{"compound": "amorphous In-Ga-Zn oxide (In:Ga:Zn = 2:3:1)", "system": "O atom (bonded to 3 Ga; 2.25 Å from the defect) at interstitial H (charge -1; as H on metal; nearest metals Ga at 1.6 Å, Ga at 2.3 Å, Ga at 2.5 Å, Ga at 2.7 Å and Ga at 3.0 Å)", "method": "LAK on r2SCAN geometries", "remark": "such values missed their lab check; a learned potential made the glass; usually not the lowest form at this charge", "¹⁷O quadrupolar coupling constant C_Q [MHz]": 5.14}
{"compound": "amorphous In-Ga-Zn-O (In:Ga:Zn = 3:1:1)", "system": "O atom (bonded to 4 In; 3.61 Å from the defect) at an O vacancy (charge 0; the missing O was bonded to 2 In and 2 Zn; nearest metals In at 1.6 Å, In at 1.8 Å, Zn at 2.3 Å, Zn at 2.5 Å and Zn at 3.2 Å)", "method": "r2SCAN", "remark": "such values missed their lab check; a learned potential made the glass; includes a lasting rearrangement of the glass", "¹⁷O quadrupolar coupling constant C_Q [MHz]": -3.28, "electric field gradient asymmetry parameter": 0.64}
{"compound": "amorphous oxide of In and Zn in the atomic ratio 5:1", "system": "O atom (bonded to 4 In; 3.87 Å from the defect) at interstitial H (charge +1; as a hydroxyl; nearest metals Zn at 2.3 Å, In at 2.4 Å, In at 2.4 Å, In at 2.6 Å and In at 3.7 Å)", "method": "LAK on r2SCAN geometries", "remark": "such values missed their lab check; a learned potential made the glass", "¹⁷O quadrupolar coupling constant C_Q [MHz]": -2.15}
{"compound": "amorphous oxide of In and Zn in the atomic ratio 1:1", "system": "O atom (neighbours Zn at 2.10 Å (which has 4 O), In at 2.19 Å (5 O), Zn at 2.21 Å (5 O), In at 2.30 Å (6 O); 2.35 Å from the defect) at an O vacancy (charge +2; the missing O was bonded to 2 In and 2 Zn; nearest metals Zn at 2.1 Å, In at 2.3 Å, Zn at 2.5 Å, In at 3.0 Å and In at 3.6 Å)", "method": "HSE06 on r2SCAN geometries", "remark": "such values missed their lab check; a learned potential made the glass; includes a lasting rearrangement of the glass", "¹⁷O quadrupolar coupling constant C_Q [MHz]": 2.56, "electric field gradient asymmetry parameter": 0.73}
{"compound": "amorphous Ga-Zn oxide (Ga:Zn = 2:1)", "system": "O atom (bonded to 3 Ga at 1.86 to 1.88 Å) (the 2nd highest in coupling of 3 such), defect-free, quenched sample 8", "method": "LAK on r2SCAN geometries", "remark": "such values missed their lab check; a learned potential made the glass", "¹⁷O quadrupolar coupling constant C_Q [MHz]": 5.06}
{"compound": "amorphous oxide of In and Ga in the atomic ratio 2:1", "system": "O atom (bonded to 3 In; 3.27 Å from the defect) at an O vacancy (charge +2; the missing O was bonded to 3 In and 1 Ga; nearest metals In at 2.4 Å, Ga at 2.5 Å, In at 2.5 Å, In at 2.6 Å and Ga at 3.3 Å)", "method": "HSE06 on r2SCAN geometries", "remark": "such values missed their lab check; a learned potential made the glass; includes a lasting rearrangement of the glass", "¹⁷O quadrupolar coupling constant C_Q [MHz]": 4.09}
{"compound": "amorphous oxide of Ga and Zn in the atomic ratio 1:1", "system": "O atom (bonded to 2 Ga and 2 Zn; to 2 Ga and 1 Zn without the defect; 3.54 Å from the defect) at an O vacancy holding two H (charge +2; as one H on metal and a hydroxyl; the missing O was bonded to 2 Ga and 1 Zn; nearest metals Ga at 1.9 Å, Ga at 1.9 Å, Ga at 3.5 Å, Zn at 3.8 Å and Ga at 3.8 Å)", "method": "r2SCAN", "remark": "such values missed their lab check; a learned potential made the glass; includes a lasting rearrangement of the glass", "¹⁷O quadrupolar coupling constant C_Q [MHz]": 4.87, "electric field gradient asymmetry parameter": 0.35}
{"compound": "amorphous oxide of In and Zn in the atomic ratio 2:1", "system": "O atom (bonded to 3 In and 1 Zn; 3.51 Å from the defect) at interstitial H (charge +1; as a hydroxyl; nearest metals Zn at 2.4 Å, In at 2.5 Å, Zn at 2.5 Å, In at 2.9 Å and Zn at 3.1 Å)", "method": "r2SCAN", "remark": "such values missed their lab check; a learned potential made the glass; the sign means little, as η is near 1", "¹⁷O quadrupolar coupling constant C_Q [MHz]": 2.29, "electric field gradient asymmetry parameter": 0.93}
{"compound": "amorphous In-Ga-Zn-O (In:Ga:Zn = 5:1:6)", "system": "O atom (bonded to 2 In and 2 Zn; 2.58 Å from the defect) at interstitial H (charge -1; as H on metal; nearest metals Zn at 1.6 Å, Zn at 1.9 Å, In at 2.0 Å, Zn at 2.2 Å and In at 3.4 Å)", "method": "HSE06 on r2SCAN geometries", "remark": "such values missed their lab check; a learned potential made the glass; usually not the lowest form at this charge", "¹⁷O quadrupolar coupling constant C_Q [MHz]": 2.39}
{"compound": "amorphous In-Ga-Zn-O (In:Ga:Zn = 1:1:4)", "system": "O atom (bonded to 1 In and 2 Ga; 2.86 Å from the defect) at an O vacancy with one H 3.0 Å away (charge -1; as H on metal; the missing O was bonded to 1 In and 2 Zn; the metals nearest to the vacant site are In at 1.5 Å, Zn at 1.7 Å, Zn at 2.6 Å, Ga at 3.1 Å and Zn at 3.1 Å)", "method": "r2SCAN", "remark": "such values missed their lab check; a learned potential made the glass; metals trap two of the electrons, and in HSE06 such forms are almost never as stable as charge +1", "¹⁷O quadrupolar coupling constant C_Q [MHz]": 4.86, "electric field gradient asymmetry parameter": 0.60}
{"compound": "a-InGaZnO4", "system": "O atom (bonded to 1 In, 1 Ga and 1 Zn; to 3 In, 1 Ga and 1 Zn without the defect; 3.83 Å from the defect) at an O vacancy with one H 2.3 Å away (charge -1; as H on metal; the missing O was bonded to 3 In and 1 Ga; the metals nearest to the vacant site are In at 1.9 Å, In at 1.9 Å, Ga at 2.1 Å, In at 2.6 Å and Ga at 3.6 Å)", "method": "LAK on r2SCAN geometries", "remark": "such values missed their lab check; a learned potential made the glass; it may ionize in a larger cell; metals trap two of the electrons, and in HSE06 such forms are almost never as stable as charge +1", "¹⁷O quadrupolar coupling constant C_Q [MHz]": 2.87}
{"compound": "amorphous oxide of In and Ga in the atomic ratio 1:1", "system": "O atom (bonded to 1 In and 2 Ga; 3.58 Å from the defect) at an O vacancy holding two H (charge +2; as one H on metal and a hydroxyl; the missing O was bonded to 3 In and 1 Ga; nearest metals In at 2.0 Å, In at 2.2 Å, Ga at 2.4 Å, In at 2.8 Å and In at 3.8 Å)", "method": "r2SCAN", "remark": "such values missed their lab check; a learned potential made the glass", "¹⁷O quadrupolar coupling constant C_Q [MHz]": 5.00, "electric field gradient asymmetry parameter": 0.46}
{"compound": "amorphous In-Ga-Zn oxide (In:Ga:Zn = 3:2:1)", "system": "O atom (bonded to 2 In and 2 Ga; 2.74 Å from the defect) at an O vacancy with two H 2.1 and 4.1 Å away (charge +2; as one H on metal and a hydroxyl; the missing O was bonded to 1 In and 2 Ga; the metals nearest to the vacant site are Ga at 2.4 Å, In at 2.5 Å, Ga at 2.6 Å, In at 3.2 Å and In at 3.3 Å)", "method": "LAK on r2SCAN geometries", "remark": "such values missed their lab check; a learned potential made the glass", "¹⁷O quadrupolar coupling constant C_Q [MHz]": -2.76}
{"compound": "amorphous oxide of In and Zn in the atomic ratio 1:5", "system": "O atom (bonded to 4 Zn; 3.44 Å from the defect) at interstitial H (charge +1; as a hydroxyl; nearest metals Zn at 2.2 Å, Zn at 2.4 Å, Zn at 2.4 Å, Zn at 2.7 Å and In at 2.7 Å)", "method": "r2SCAN", "remark": "such values missed their lab check; a learned potential made the glass; includes a lasting rearrangement of the glass", "¹⁷O quadrupolar coupling constant C_Q [MHz]": -2.88, "electric field gradient asymmetry parameter": 0.67}
{"compound": "a-Ga2O3", "system": "O atom (bonded to 3 Ga; 2.51 Å from the defect) at an O vacancy (charge 0; the missing O was bonded to 3 Ga; nearest metals Ga at 1.4 Å, Ga at 1.5 Å, Ga at 2.8 Å, Ga at 3.2 Å and Ga at 3.3 Å)", "method": "HSE06 on r2SCAN geometries", "remark": "such values missed their lab check; a learned potential made the glass", "¹⁷O quadrupolar coupling constant C_Q [MHz]": 5.74}
{"compound": "amorphous oxide of Ga and Zn in the atomic ratio 1:2", "system": "O atom (bonded to 1 Ga and 3 Zn; 3.46 Å from the defect) at interstitial H (charge -1; as a hydroxyl; nearest metals Ga at 2.4 Å, Zn at 2.4 Å, Zn at 2.5 Å, Zn at 2.6 Å and Zn at 2.7 Å)", "method": "LAK on r2SCAN geometries", "remark": "such values missed their lab check; a learned potential made the glass; metals trap two of the electrons, and in HSE06 such forms are almost never as stable as charge +1", "¹⁷O quadrupolar coupling constant C_Q [MHz]": 1.75}
{"compound": "amorphous In-Ga-Zn-O (In:Ga:Zn = 1:3:2)", "system": "O atom (bonded to 1 In, 1 Ga and 2 Zn; 3.66 Å from the defect) at an O vacancy holding one H (charge +1; as H on metal; the missing O was bonded to 1 Ga and 3 Zn; nearest metals Zn at 1.9 Å, Zn at 1.9 Å, Ga at 2.4 Å, Zn at 3.0 Å and Ga at 3.4 Å)", "method": "LAK on r2SCAN geometries", "remark": "such values missed their lab check; a learned potential made the glass", "¹⁷O quadrupolar coupling constant C_Q [MHz]": 1.49}
{"compound": "a-In2O3", "system": "O atom (bonded to 4 In; 2.93 Å from the defect) at two interstitial H from a split H2 (charge 0; as one H on metal and a hydroxyl; the metals nearest to either H are In at 1.9 Å, In at 2.1 Å, In at 2.6 Å, In at 2.6 Å and In at 3.1 Å)", "method": "LAK on r2SCAN geometries", "remark": "such values missed their lab check; a learned potential made the glass; includes a lasting rearrangement of the glass", "¹⁷O quadrupolar coupling constant C_Q [MHz]": 2.73}
{"compound": "amorphous oxide of In and Ga in the atomic ratio 1:2", "system": "O atom (of a hydroxyl; neighbours Ga at 1.92 Å (which has 5 O), In at 2.10 Å (5 O); H at 0.971 Å; 0.97 Å from the defect) at interstitial H (charge +1; as a hydroxyl; nearest metals Ga at 2.4 Å, In at 2.6 Å, Ga at 3.1 Å, Ga at 3.2 Å and In at 3.2 Å)", "method": "r2SCAN", "remark": "such values missed their lab check; a learned potential made the glass; includes a lasting rearrangement of the glass", "¹⁷O quadrupolar coupling constant C_Q [MHz]": 7.86, "electric field gradient asymmetry parameter": 0.51}
{"compound": "amorphous In-Ga-Zn oxide (In:Ga:Zn = 1:1:2)", "system": "O atom (bonded to 1 Ga and 2 Zn; 3.76 Å from the defect) at an O vacancy holding one H (charge -1; as H on metal; the missing O was bonded to 1 In, 1 Ga and 1 Zn; nearest metals Ga at 1.7 Å, In at 2.2 Å, Zn at 2.4 Å, Zn at 3.1 Å and Zn at 3.2 Å)", "method": "LAK on r2SCAN geometries", "remark": "such values missed their lab check; a learned potential made the glass; it may ionize in a larger cell; metals trap two of the electrons, and in HSE06 such forms are almost never as stable as charge +1", "¹⁷O quadrupolar coupling constant C_Q [MHz]": 3.82}
{"compound": "amorphous oxide of Ga and Zn in the atomic ratio 5:1", "system": "O atom (bonded to 2 Ga; 2.38 Å from the defect) at interstitial H (charge -1; as a hydroxyl; nearest metals Zn at 2.5 Å, Ga at 2.5 Å, Zn at 2.6 Å, Ga at 2.8 Å and Ga at 3.0 Å)", "method": "LAK on r2SCAN geometries", "remark": "such values missed their lab check; a learned potential made the glass; metals trap two of the electrons", "¹⁷O quadrupolar coupling constant C_Q [MHz]": 5.27}
{"compound": "amorphous oxide of In and Ga in the atomic ratio 3:1", "system": "O atom (bonded to 4 In; to 3 In without the defect; 3.26 Å from the defect) at an O vacancy with one H 3.6 Å away (charge -1; as H on metal; the missing O was bonded to 3 In and 1 Ga; the metals nearest to the vacant site are Ga at 1.3 Å, In at 1.7 Å, In at 2.6 Å, In at 2.6 Å and In at 3.7 Å)", "method": "LAK on r2SCAN geometries", "remark": "such values missed their lab check; a learned potential made the glass; metals trap two of the electrons, and in HSE06 such forms are almost never as stable as charge +1", "¹⁷O quadrupolar coupling constant C_Q [MHz]": -2.75}
{"compound": "amorphous In-Ga-Zn-O (In:Ga:Zn = 5:1:3)", "system": "O atom (bonded to 3 In and 1 Zn at 2.11 to 2.30 Å), defect-free, quenched sample 5", "method": "LAK on r2SCAN geometries", "remark": "such values missed their lab check; a learned potential made the glass", "¹⁷O quadrupolar coupling constant C_Q [MHz]": 3.00}
{"compound": "amorphous Ga-Zn oxide (Ga:Zn = 1:5)", "system": "O atom (bonded to 1 Ga and 2 Zn; 3.69 Å from the defect) at interstitial H (charge -1; as a hydroxyl; nearest metals Zn at 2.4 Å, Zn at 2.5 Å, Zn at 2.5 Å, Zn at 2.6 Å and Ga at 2.8 Å)", "method": "r2SCAN", "remark": "such values missed their lab check; a learned potential made the glass; metals trap two of the electrons, and in HSE06 such forms are almost never as stable as charge +1; includes a lasting rearrangement of the glass", "¹⁷O quadrupolar coupling constant C_Q [MHz]": 4.95, "electric field gradient asymmetry parameter": 0.29}
{"compound": "amorphous In-Zn oxide (In:Zn = 1:3)", "system": "O atom (bonded to 4 Zn; 3.18 Å from the defect) at an O vacancy (charge +2; the missing O was bonded to 1 In and 2 Zn; nearest metals Zn at 2.2 Å, In at 2.2 Å, Zn at 2.2 Å, Zn at 2.5 Å and Zn at 2.8 Å)", "method": "HSE06 on r2SCAN geometries", "remark": "such values missed their lab check; a learned potential made the glass", "¹⁷O quadrupolar coupling constant C_Q [MHz]": -1.59}
{"compound": "amorphous In-Ga oxide (In:Ga = 1:5)", "system": "O atom (bonded to 2 In and 1 Ga; to 1 In and 2 Ga without the defect; 2.96 Å from the defect) at an O vacancy holding one H (charge +1; as H on metal; the missing O was bonded to 3 Ga; nearest metals Ga at 1.5 Å, Ga at 1.9 Å, Ga at 3.4 Å, Ga at 3.6 Å and Ga at 3.6 Å)", "method": "r2SCAN", "remark": "such values missed their lab check; a learned potential made the glass; includes a lasting rearrangement of the glass; the sign means little, as η is near 1", "¹⁷O quadrupolar coupling constant C_Q [MHz]": -3.69, "electric field gradient asymmetry parameter": 0.98}
{"compound": "amorphous In-Ga-Zn-O (In:Ga:Zn = 2:1:3)", "system": "O atom (bonded to 2 In and 1 Zn; 3.24 Å from the defect) at an O vacancy holding one H (charge -1; as H on metal; the missing O was bonded to 3 In; nearest metals In at 2.1 Å, In at 2.6 Å, In at 2.6 Å, Ga at 2.6 Å and Ga at 3.1 Å)", "method": "HSE06 on r2SCAN geometries", "remark": "such values missed their lab check; a learned potential made the glass; the structure isn't a minimum in HSE06; it may ionize in a larger cell; metals trap two of the electrons, and in HSE06 such forms are almost never as stable as charge +1", "¹⁷O quadrupolar coupling constant C_Q [MHz]": 4.52}
{"compound": "amorphous In-Ga-Zn-O (In:Ga:Zn = 1:4:1)", "system": "O atom (bonded to 2 Ga and 2 Zn; to 1 Ga and 2 Zn without the defect; 3.75 Å from the defect) at an O vacancy holding one H (charge +1; as H on metal; the missing O was bonded to 1 In, 1 Ga and 1 Zn; nearest metals Ga at 2.1 Å, Zn at 2.1 Å, In at 2.7 Å, Ga at 2.7 Å and Zn at 3.1 Å)", "method": "LAK on r2SCAN geometries", "remark": "such values missed their lab check; a learned potential made the glass; the sign means little, as η is near 1", "¹⁷O quadrupolar coupling constant C_Q [MHz]": -2.84}
{"compound": "amorphous oxide of In and Zn in the atomic ratio 1:2", "system": "O atom (neighbours Zn at 1.94 Å (which has 4 O), Zn at 2.06 Å (4 O), Zn at 2.07 Å (4 O), In at 2.19 Å (5 O); 1.76 Å from the defect) at an O vacancy holding one H (charge +1; as H on metal; the missing O was bonded to 2 In and 2 Zn; nearest metals Zn at 1.9 Å, In at 2.0 Å, Zn at 2.3 Å, In at 2.4 Å and Zn at 3.3 Å)", "method": "r2SCAN", "remark": "such values missed their lab check; a learned potential made the glass; the sign means little, as η is near 1", "¹⁷O quadrupolar coupling constant C_Q [MHz]": 2.35, "electric field gradient asymmetry parameter": 0.91}
{"compound": "amorphous In-Ga-Zn-O (In:Ga:Zn = 1:2:1)", "system": "O atom (bonded to 1 Ga and 2 Zn; to 1 In, 1 Ga and 2 Zn without the defect; 2.96 Å from the defect) at interstitial H (charge -1; as a hydroxyl; nearest metals Ga at 2.4 Å, Zn at 2.6 Å, In at 3.0 Å, Ga at 3.1 Å and Ga at 3.5 Å)", "method": "LAK on r2SCAN geometries", "remark": "such values missed their lab check; a learned potential made the glass; it may ionize in a larger cell; metals trap two of the electrons, and in HSE06 such forms are almost never as stable as charge +1; the sign means little, as η is near 1", "¹⁷O quadrupolar coupling constant C_Q [MHz]": 4.18}
{"compound": "amorphous In-Ga-Zn-O (In:Ga:Zn = 2:1:2)", "system": "O atom (bonded to 2 In, 1 Ga and 1 Zn; 3.63 Å from the defect) at interstitial H (charge -1; as a hydroxyl; nearest metals Zn at 2.4 Å, In at 2.5 Å, Zn at 2.6 Å, Zn at 3.0 Å and In at 3.0 Å)", "method": "HSE06 on r2SCAN geometries", "remark": "such values missed their lab check; a learned potential made the glass; it may ionize in a larger cell; metals trap two of the electrons, and in HSE06 such forms are almost never as stable as charge +1; includes a lasting rearrangement of the glass", "¹⁷O quadrupolar coupling constant C_Q [MHz]": 2.67}